DFT (PBEsol) predicts that ZrWC2 (space group P-6m2) has an electronic density of states near the Fermi level (within about 0.2 eV) of 0.172 states/eV per atom, an average v_F of 4.915 10⁵ m/s, an arithmetic mean of the Voigt and Reuss shear moduli of 162.8 GPa, a Young's modulus (Voigt–Reuss–Hill average) of 415.3 GPa, a C11 of 555.3 GPa and a C12 of 192.7 GPa.

PW91 predicts that lonsdaleite-type tin (remark: doubtful) has an electronic density of states near the Fermi level (within about 0.2 eV) of 0.037 states/eV per atom.

DFT (PBEsol) gives CrB-type niobium monoboride (space group #63) (-0.5% uniaxial strain along [010]) an electronic density of states near the Fermi level (within about 0.2 eV) of 0.232 states/eV per atom, an average v_F of 5.928 10⁵ m/s, an orientationally averaged unscreened plasma frequency of 4.859 eV, an orientationally averaged ρλ figure of merit of 14.07 10⁻¹⁶ Ω m², a ΔE vs. the undeformed cell of 0.447 meV atom⁻¹ and an applied uniaxial stress (σ > 0 for tension) of -2.590 GPa.

DFT (PBE) gives TiTaC2 (space group P4/mmm) an electronic density of states near the Fermi level (within about 0.2 eV) of 0.299 states/eV per atom and an average v_F of 6.783 10⁵ m/s.

DFT (PBEsol) predicts that Co6TaW (space group #187) has an electronic density of states near the Fermi level (within about 0.2 eV) of 0.941 states/eV per atom, an arithmetic mean of the Voigt and Reuss shear moduli of 148.9 GPa, a Young's modulus (Voigt–Reuss–Hill average) of 382.3 GPa, a C11 of 502.4 GPa, a C12 of 204.9 GPa and a C13 of 171.3 GPa.

SCAN gives Heusler InLuPd2 (space group #225) an electronic density of states near the Fermi level (within about 0.2 eV) of 0.427 states/eV per atom and an average v_F of 7.921 10⁵ m/s.

DFT (PBE) predicts that CdSr (space group #221) (+1.12% shear strain between [001] and [110]) has an electronic density of states near the Fermi level (within about 0.2 eV) of 0.686 states/eV per atom and an average v_F of 5.764 10⁵ m/s.

r2SCAN meta-GGA gives In2Pt (space group #225) an electronic density of states near the Fermi level (within about 0.2 eV) of 0.361 states/eV per atom, an average v_F of 11.93 10⁵ m/s, an orientationally averaged unscreened plasma frequency of 7.941 eV and an orientationally averaged ρλ figure of merit of 9.579 10⁻¹⁶ Ω m².

PBE+SOC predicts that HfNbC2 (space group R-3m) (on the lattice of HfZrC2) has an electronic density of states near the Fermi level (within about 0.2 eV) of 0.343 states/eV per atom and an average v_F of 6.009 10⁵ m/s.

TPSS predicts that AlBTi3 (space group #221) has an electronic density of states near the Fermi level (within about 0.2 eV) of 0.591 states/eV per atom.

r2SCAN meta-GGA gives AuAg2Sn (space group P-6m2) (remark: doubtful) an electronic density of states near the Fermi level (within about 0.2 eV) of 0.293 states/eV per atom and an average v_F of 10.58 10⁵ m/s.

WC gives CSiTaW (space group #156) an electronic density of states near the Fermi level (within about 0.2 eV) of 0.600 states/eV per atom and an average v_F of 3.272 10⁵ m/s.